We ran ωB97X-D3(BJ) on an intermediate in the gas-phase formation of RuHCl(CO)3 and BH2Cl from RuCl2(CO)3 and BH3 via ligand exchange (singlet, both breaking and forming bonds present) and found that its B-Cl distance (bond that the reaction forms) is 1.90 Å and its B-Cl Mayer bond order (bond that the reaction forms) is 0.81.
We ran ωB97X-D3(BJ) on gaseous BCl2(O2CH)⁻ (doublet, anion of: dichloro(formato)borane) and found that its B-Cl distance (center to ligand) is 1.869 Å, its B-O distance (center to ligand) is 1.478 Å, its Cl-B-Cl angle is 109 degrees, its smallest Cl-B-O angle is 113 degrees, its largest Cl-B-O angle is 115 degrees and its O-B-O angle is 91 degrees.
We ran ωB97X-D3(BJ) on gaseous BCl2(OMe)⁻ (doublet, anion of: dichloro(methoxy)borane) (remark: the ion is at best metastable) and found that its B-Cl distance (center to ligand) is 1.907 Å, its B-O distance is 1.409 Å, its Cl-B-Cl angle is 109 degrees and its Cl-B-O angle is 113 degrees.
We ran ωB97X-D3(BJ) on gaseous BCl2(Me-amd) (name: dichloro(N,N'-dimethylacetamidinato)borane) and found that its B-Cl distance (center to ligand) is 1.820 Å, its B-N distance (center to ligand) is 1.576 Å, its Cl-B-Cl angle is 114 degrees, its smallest Cl-B-N angle is 113 degrees, its largest Cl-B-N angle is 115 degrees and its N-B-N angle is 82 degrees.
We ran ωB97X-D3(BJ) on the product complex of the gas-phase ligand exchange BCl3 + Al(CH3)3 → BCl2CH3 + Al(CH3)2Cl (singlet) and found that its B-Cl distance (bond that the reaction breaks) is 1.99 Å, its B-Cl Mayer bond order (bond that the reaction breaks) is 0.75, its Al-C distance (bond that the reaction breaks) is 3.91 Å, its Al-C Mayer bond order (bond that the reaction breaks) is 0.00, its B-C distance (bond that the reaction forms) is 1.57 Å and its B-C Mayer bond order (bond that the reaction forms) is 1.27.
When gaseous BCl(PH3)⁺ (doublet, cation of: chloro(phosphine)boron) is calculated with ωB97X-D3(BJ), the B-Cl distance is 1.660 Å, the B-P distance is 1.933 Å and the Cl-B-P angle is 129 degrees.
We ran ωB97X-D3(BJ) on gaseous BCl(NMe2)⁺ (singlet, cation of: chloro(dimethylamido)boron) and found that its B-Cl distance is 1.634 Å, its B-N distance is 1.318 Å and its Cl-B-N angle is 180 degrees.
We ran ωB97X-D3(BJ) on an intermediate in the gas-phase formation of BHCl2 and AlH2Cl from BCl3 and AlH3 via ligand exchange (singlet, both breaking and forming bonds present) and found that its B-Cl distance (bond that the reaction breaks) is 2.02 Å, its B-Cl Mayer bond order (bond that the reaction breaks) is 0.67, its Al-H distance (bond that the reaction breaks) is 1.79 Å, its Al-H Mayer bond order (bond that the reaction breaks) is 0.35, its B-H distance (bond that the reaction forms) is 1.27 Å and its B-H Mayer bond order (bond that the reaction forms) is 0.60.
When gaseous BCl2(OtBu) (name: (tert-butoxy)dichloroborane) is calculated with ωB97X-D3(BJ), the B-Cl distance (center to ligand) is 1.770 Å, the B-O distance is 1.327 Å, the Cl-B-Cl angle is 117 degrees, the smallest Cl-B-O angle is 118 degrees and the largest Cl-B-O angle is 126 degrees.
We ran ωB97X-D3(BJ) on the transition state for gas-phase ligand exchange between RhCl3 and BH3 to give RhHCl2 and BH2Cl (step 1 of 2 on the singlet surface) and found that its B-Cl distance (bond that the reaction forms) is 1.91 Å and its B-Cl Mayer bond order (bond that the reaction forms) is 0.83.
When gaseous BCl2(NEtMe) (name: dichloro(ethylmethylamino)borane) is calculated with ωB97X-D3(BJ), the B-Cl distance (center to ligand) is 1.772 Å, the B-N distance is 1.387 Å, the Cl-B-Cl angle is 116 degrees, the smallest Cl-B-N angle is 121 degrees and the largest Cl-B-N angle is 122 degrees.
We ran ωB97X-D3(BJ) on the BCl3 + HN(CH3)2 → BCl2N(CH3)2 + HCl TS (protolysis, gas phase) (singlet pathway) and found that its B-Cl distance (breaking bond) is 2.74 Å, its B-Cl Mayer bond order (breaking bond) is 0.28, its H-N distance (breaking bond) is 1.17 Å, its H-N Mayer bond order (breaking bond) is 0.53, its B-N distance (forming bond) is 1.51 Å and its B-N Mayer bond order (forming bond) is 0.99.
We ran ωB97X-D3(BJ) on gaseous BClBr2 (name: dibromochloroborane) and found that its B-Cl distance is 1.733 Å, its B-Br distance (center to ligand) is 1.896 Å, its Br-B-Br angle is 120 degrees and its Br-B-Cl angle is 120 degrees.